When CsIrF6 in R-3m (+0.75% uniaxial strain along [0001]) is calculated with DFT-PBEsol, the net moment is 0.2 μB per atom.
When LiZrCoSi in F-43m (on the lattice of LiZrIrSi) is calculated with LDA (VWN), the net moment is 0.0 μB per atom.